First-principles data

formula & case & method & remark & ¹⁷O quadrupole coupling C_Q (eQV_zz/h) [MHz] & electric field gradient asymmetry parameter \\
\hline
reduced-density amorphous InGaZnO4 (ρ = 5.53 g cm⁻³) & O atom (bonded to 1 In, 1 Ga and 1 Zn; 3.01 Å from the defect) at an O vacancy holding two H (charge 0; as two H on metals; the missing O was bonded to 1 In and 2 Ga; nearest metals Ga at 1.6 Å, In at 2.2 Å, Ga at 2.5 Å, Zn at 2.9 Å and Ga at 3.6 Å) & r2SCAN meta-GGA & such values missed their lab check; a learned potential made the glass & 4.93 & 0.65 \\